Calculated properties

r2SCAN+rVV10 predicts that HfO₂:Ce (Pca2₁, Ce on 6.25% of cation sites) (film constrained in plane to the (001) net of the polar phase, biaxially strained by 0%, own lowest-energy orientation, alloy modeled by one Hf₃₀Ce₂O₆₄ SQS) has a mean Bader charge of Ce of 2.41 e, a mean Bader charge of Hf of 2.73 e and a mean Bader charge of O of -1.36 e.
r2SCAN+rVV10 predicts that Hf₀.₅Zr₀.₅O₂:Ce (Pca2₁, Ce on 6.25% of cation sites) ((111) layer biaxially strained by +3%, one Hf₁₅Zr₁₅Ce₂O₆₄ quasirandom cell, no configurational averaging) has a mean Bader charge of Ce of 2.42 e, a mean Bader charge of Hf of 2.74 e, a mean Bader charge of Zr of 2.69 e and a mean Bader charge of O of -1.35 e.
r2SCAN+rVV10 predicts that tetragonal (P42/nmc) HfO2 with Ce on 12.5% of the cation sites, with the dopants filling adjacent cation planes in turn, normal to the polar phase's b axis (stress-free, Hf28Ce4O64 cell) has a mean Bader charge of Ce of 2.42 e, a mean Bader charge of Hf of 2.74 e and a mean Bader charge of O of -1.35 e.